| compound | symmetry | case | functional | remark | result |
|---|---|---|---|---|---|
| CH<sub>3</sub>C(C)CH<sub>2</sub>* → CH<sub>3</sub>C(C)CH* + H* on Ru(0001) | - | - | optB88-vdW//rev-vdW-DF2 | not checked against measurements | surface reaction energy ΔE, each adsorbate in its own cell -0.20 eV |
| pseudomorphic Co/V(100) | - | - | PBEsol | the same calculation in r2SCAN+rVV10 missed its lab check on wetting | wetting energy per atom for monolayer 1 (relative to unstrained bulk metal, negative if wetting is favorable) -0.31 eV; energy per atom to add ML 2, referenced to strain-free bulk metal 0.33 eV; energy per atom to add ML 3, referenced to strain-free bulk metal 0.07 eV; Δγ for the first monolayer, bulk-metal reference -0.57 J m-2; adsorption energy per atom of the first monolayer, free-atom reference (positive = exothermic) 6.13 eV; subsurface burial energy of the first monolayer, per atom (negative if burial is favored) 0.32 eV |
| gaseous SiMe2(OMe)2 | - | name: dimethoxydimethylsilane | ωB97X-D3(BJ) | - | centre-to-ligand Si–C distance 1.857 Å; centre-to-ligand Si–O distance 1.651 Å; angle C-Si-C 114 deg; θ<sub>min</sub>(C–Si–O) 105 deg; ∠(C–Si–O)_max 112 deg; angle O-Si-O 110 deg |
| a-In–Ga–Zn–O with cation ratio In:Ga:Zn = 1:1:4 | - | O atom (bonded to 3 Zn; to 1 In and 3 Zn without the defect; 3.46 Å from the defect) at interstitial H (charge +1; as a hydroxyl; nearest metals Zn at 2.3 Å, Zn at 2.4 Å, Zn at 2.4 Å, In at 2.5 Å and Zn at 2.6 Å) | HSE06 on r²SCAN geometries | such values missed their lab check; a learned potential made the glass; includes a lasting rearrangement of the glass | ¹⁷O C_Q 3.34 MHz |
| lanthanum- and gadolinium-doped Pca2_1 ZrO<sub>2</sub> with the two dopants on 6.25% and 6.25% of the cation sites respectively and 3.12% of the O sites vacant for charge compensation | - | zero stress, single Zr<sub>28</sub>La<sub>2</sub>Gd<sub>2</sub>O<sub>62</sub> SQS, single domain, axis 1 ∥ long axis, axis 3 ∥ P (fluorite reference) | PBEsol | not checked against measurements; the polar phase is strongly distorted | elastic stiffness C<sub>44</sub> 52 GPa; elastic stiffness C<sub>55</sub> 47 GPa; elastic stiffness C<sub>66</sub> 68 GPa |
| amorphous InGaZnO4 with 6.9 OH per nm² | - | N atom (in C11H24N3Zr; bonded to 2 C and Zr, and to Ga of the surface) of reacted ZrCp(NMe2)3 (turned into C11H24N3Zr (with H from the slab, on Ga and O)), coverage 0.86 per nm² | PBEsol ΔSCF on r²SCAN+rVV10 geometries | not checked against measurements; one small patch, and a learned potential made the glass; the surface is metastable, as it has a lower form; other products may be lower | N 1s XPS peak shift on the binding-energy scale, referenced to the N site bonded to 2 C and Zr in the gas-phase ZrCp(NMe2)3 precursor 0.67 eV |
| tetragonal Mo<sub>2</sub>N | I4<sub>1</sub>/amd | freestanding 0.37-nm-thick (101)-oriented thin film, conduction along [1-1-1] at 300 K, slab of 6 atomic layers cleaved to leave Mo 0.94 Å above the underlying Mo/N plane on each face | r2SCAN | not checked against measurements; magnetic here, unlike the bulk, perhaps spuriously | ballistic conductance divided by width (G<sub>b</sub>/W) 4.18 G₀/nm; ballistic conductance per unit cross-sectional area 0.863 ×10¹⁵ S/m²; ratio of ballistic conductance per cross-sectional area to that of the bulk 0.970; (σ/τ)/(σ/τ)_bulk at equal constant τ 0.860; percentage of ballistic conductance carried by majority-spin electrons 48 % |
| H-saturated Si(100)-(2×1) dimer surface, one H per dimer atom | - | reaction Si-H* + InMe3 → Si-InMe2* + CH4 (ligand exchange on a hydrogen-ended surface), 1.18 nm² supercell | transition-state theory on rev-vdW-DF2//r²SCAN+rVV10 | not checked against measurements | log10 r (r in s⁻¹ per free site), from the gas phase at 1 Torr and 100 °C -8.2; log10 r (r in s⁻¹ per free site), from the gas phase at 1 Torr and 200 °C -6.4; log10 r (r in s⁻¹ per free site), from the gas phase at 1 Torr and 300 °C -5.3; log10 r (r in s⁻¹ per free site), from the gas phase at 1 Torr and 400 °C -4.4; log10 of the rate constant in s⁻¹ from the adsorbed state at 100 °C -1.0; log10 of the rate constant in s⁻¹ from the adsorbed state at 200 °C 1.8 |
| gas-phase ion-pair formation e⁻ + InMeCl2 → InCl2⁻ + CH3⁺ + e⁻ | - | - | r²SCAN-D4//ωB97X-D3(BJ) | not checked against measurements | minimum energy thermochemically required for the reaction at 0 K 9.36 eV |
| Ru substituting for one Ta atom at a depth of 4.6 Å in Ta(110) | - | - | BEEF-vdW on rescaled rev-vdW-DF2 geometries | the same calculation in rev-vdW-DF2 missed its lab check on pure metals | Ru-for-Ta substitution energy vs. solid ruthenium and tantalum -1.16 eV |
| isolated neutral Te–Au atom pair | - | lowest electronic state identified | scalar-relativistic r²SCAN | - | energy of the next electron configuration found above the lowest at 1.3 Å separation 0.76 eV |
| substitutional Au on the Zr site in amorphous Zr<sub>61</sub>Ni<sub>39</sub> | - | arithmetic mean over sites | r2SCAN | a learned potential made the glass | net atomic charge of Au from Bader analysis -1.20 e; Bader atomic volume of Au 23.6 Å3; magnetic moment per Au atom 0.0 Bohr magnetons; nearest-neighbor distance of Au 2.63 Å |